Calculated properties

| Compound | Symmetry | System | Functional | Remark | Result |
|---|---|---|---|---|---|
| RbKS | Pnma, no. 62 | - | N12-SX | - | calculated smallest direct gap 3.265 eV |
| ordered Sc0.2In0.8N | Cm, no. 8 | (010) face, 7.0 Å thin film | optB88-vdW | doubtful: it includes the strain energy of another functional's geometry | surface energy 1.61 J/m2 |
| BaRhIn2 | Cmcm, no. 63 | (001) face, 16.0 Å thin film | rMS-RPBEl | - | work function 3.43 eV |
| Ge3Se5O | P1, no. 1 | - | DFT-HSE06 | - | energy of mixing from GeO2 and GeSe2 in the P3121 structure 52.40 meV/atom |
| MgRuIrSn | F-43m | - | PET-OMat-S (machine-learned potential) | - | shear modulus (Hill average) 88.89 GPa; Young's modulus (Hill average) 227.2 GPa; elastic constant C11 269.7 GPa; elastic constant C12 121.4 GPa; elastic constant C44 100.3 GPa; Poisson's ratio (Hill average) 0.278 |
| Ca2NiWO6 | P21/c, no. 14 | (010) face, 8.3 Å thin film | DFT-HSE06 | - | ionization energy 6.40 eV |
| Ni2AuGa | Pmma, no. 51 | - | DFT-HSE06 | - | density of states within about 0.2 eV of the Fermi level 0.368 states/eV per atom |
| BeCd3S2Te2 | R3m | (11-20) surface, 10.5 Å film | DFT-HSE06 | - | ionization energy 5.90 eV |
| Hf2TaSe3Te3 | P3m1, no. 156 | - | r2SCAN+D3(BJ) | - | lattice constant a 3.754 Å; lattice constant c 19.62 Å |
| Pt3B | P6322, no. 182 | C dopant on a B site (CB), substituted fraction x = 1/6 | HSE12 | - | density of states within about 0.4 eV of the Fermi level 0.238 states/eV per atom |
| Hf3Zr3CN3 | P1, no. 1 | Ta dopant on a Zr site (TaZr) (next to 2 C and 4 N), substituted fraction x = 1/9 | DFT-r2SCAN | doubtful: the cell's symmetry or starting geometry may have kept it from a lower structure | lattice constant a 3.229 Å; lattice constant b 5.596 Å; lattice constant c 8.161 Å |
| InGa2As2Sb | Imm2, no. 44 | (100) face, 8.4 Å thin film | PBEsol+D3 | - | electron affinity 3.74 eV |
| Cu2ZnGeTe2Se2 | Fmm2, no. 42 | - | DFT-HSE06 | doubtful: it includes the strain energy of another functional's geometry | energy of mixing from Cu2ZnGeTe4 and Cu2ZnGeSe4 in the I-42m structure 22.20 meV/atom |
| InSn | P-6m2, no. 187 | Pb dopant on an In site (PbIn), substituted fraction x = 1/18 | HISS | doubtful | density of states within about 0.4 eV of the Fermi level 0.417 states/eV per atom |
| Sn2GeTe4 | P-1 | Sb substituting for Sn, 1 in 10 | DFT (LDA) | - | density of states within about 0.4 eV of the Fermi level 0.402 states/eV per atom |
| HfPt3S8 | C2/m | sheet, 2 layers | rVV10 | - | electron affinity 5.42 eV |
| SrPdCuAsSb | Cmme | P substituting for As, 1 in 6 | PET-MAD-S 1.6 (machine-learned potential) | - | substitution energy 0.03 eV |
| Sr2SbBr | R-3m, no. 166 | (11-20) face, 7.1 Å thin film | BEEF-vdW | - | surface energy 0.61 J/m2 |
| c-trizirconium tetranitride | I-43d, no. 220 | neutral F in an interstitial position (F_i), zirconium-rich, 28 atoms/cell | DFT (LDA) | doubtful: it includes the strain energy of another functional's geometry | formation energy -0.28 eV |
| Hf2CuAs4 | P-4m2, no. 115 | Ni dopant on a Cu site (NiCu), substituted fraction x = 1/4 | SevenNet-0 (machine-learned potential) | - | substitution energy -0.57 eV |
| lead monotelluride (PbTe) | - | (11-20) thin film, thickness ≈ 11 Å, Hg substituted for the outermost Pb | HISS | - | ionization energy 5.28 eV |
| HfTi2Te6 | P-31m, no. 162 | - | HSEsol | - | density of states within about 0.4 eV of the Fermi level 0.299 states/eV per atom |
| ZrSSe | Pnma | - | DFT-r2SCAN | - | volume 21.9 Å³/atom |
| ordered BaSe0.5Te0.5 | R-3m, no. 166 | Sb dopant on a Te site (SbTe), substituted fraction x = 1/7 | DFT-r2SCAN | doubtful | largest spin moment on one atom 0.583 μB |